Q: What does HSE06 give for YRuZn₄ [F4̄3m, no. 216]?
A: The Poisson's ratio (Hill average) is 0.261, the longitudinal speed of sound in a polycrystal is 5.026 km/s, the transverse speed of sound in a polycrystal is 2.859 km/s and the elastic Debye temperature is 378.0 K.

Task: estimate the BEEF-vdW result for Ag₉NTe₃ [Pm3̄m, no. 221].
Answer: Poisson's ratio (Hill average) 0.426, longitudinal speed of sound in a polycrystal 2.861 km/s, transverse speed of sound in a polycrystal 1.027 km/s and elastic Debye temperature 123.3 K

Task: estimate the HSE06 result for MgHfNi₄ [F4̄3m, no. 216].
Answer: Poisson's ratio (Hill average) 0.314, longitudinal speed of sound in a polycrystal 5.277 km/s, transverse speed of sound in a polycrystal 2.750 km/s and elastic Debye temperature 389.5 K

Q: What does PBEsol give for Cs2SnF6 [Fm-3m]?
A: The Poisson's ratio (Hill average) is 0.324, the longitudinal speed of sound in a polycrystal is 2.232 km/s, the transverse speed of sound in a polycrystal is 1.139 km/s and the elastic Debye temperature is 137.2 K.

Q: What does r2SCAN+D3(BJ) give for silicon(IV) fluoride [I4̄3m, no. 217]?
A: The Poisson's ratio (Hill average) is 0.296.

Q: What does PBEsol give for LiYNiSn [F4̄3m, no. 216]?
A: The Poisson's ratio (Hill average) is 0.221, the longitudinal speed of sound in a polycrystal is 5.072 km/s, the transverse speed of sound in a polycrystal is 3.037 km/s, the elastic Debye temperature is 389.4 K and the hole mass (harmonic mean over directions) is 0.320 m_e.

Q: What does r2SCAN give for Pt₇Ge [Fm3̄m, no. 225]?
A: The Poisson's ratio (Hill average) is 0.411, the longitudinal speed of sound in a polycrystal is 4.019 km/s, the transverse speed of sound in a polycrystal is 1.564 km/s and the elastic Debye temperature is 212.7 K.

Q: What does rVV10 give for neon [Fm3̄m, no. 225] (at 4 GPa)?
A: The Poisson's ratio (Hill average) is 0.349.

Task: estimate the optB88-vdW result for K2CdZnF6 [Fm-3m].
Answer: Poisson's ratio (Hill average) 0.325, longitudinal speed of sound in a polycrystal 5.065 km/s, transverse speed of sound in a polycrystal 2.580 km/s and elastic Debye temperature 345.8 K

Q: What does WC give for AgCu₇ [Fm3̄m, no. 225]?
A: The Poisson's ratio (Hill average) is 0.344, the longitudinal speed of sound in a polycrystal is 4.936 km/s, the transverse speed of sound in a polycrystal is 2.409 km/s and the elastic Debye temperature is 351.2 K.

Task: estimate the PBEsol result for La₂AgHg [Fm3̄m, no. 225].
Answer: Poisson's ratio (Hill average) 0.394, longitudinal speed of sound in a polycrystal 2.917 km/s, transverse speed of sound in a polycrystal 1.218 km/s and elastic Debye temperature 136.1 K

Task: estimate the r2SCAN result for Ta₃Fe [Pm3̄n, no. 223].
Answer: Poisson's ratio (Hill average) 0.316, longitudinal speed of sound in a polycrystal 4.803 km/s, transverse speed of sound in a polycrystal 2.491 km/s and elastic Debye temperature 328.9 K

Task: estimate the PBEsol result for double perovskite Ba₂MoNiO₆ (remark: not the ground state).
Answer: Poisson's ratio (Hill average) 0.285, longitudinal speed of sound in a polycrystal 6.001 km/s, transverse speed of sound in a polycrystal 3.292 km/s and elastic Debye temperature 468.4 K

Q: What does LDA give for Ti₃HfO [Pm3̄m, no. 221]?
A: The Poisson's ratio (Hill average) is 0.286, the longitudinal speed of sound in a polycrystal is 5.931 km/s, the transverse speed of sound in a polycrystal is 3.248 km/s and the elastic Debye temperature is 445.6 K.

Task: estimate the rev-vdW-DF2 result for inverse perovskite Sc₃InN.
Answer: Poisson's ratio (Hill average) 0.194, longitudinal speed of sound in a polycrystal 6.648 km/s, transverse speed of sound in a polycrystal 4.097 km/s and elastic Debye temperature 517.5 K

Q: What does AM05 give for Ca₃ZnO [Pm3̄m, no. 221]?
A: The Poisson's ratio (Hill average) is 0.217, the longitudinal speed of sound in a polycrystal is 5.806 km/s, the transverse speed of sound in a polycrystal is 3.490 km/s and the elastic Debye temperature is 412.0 K.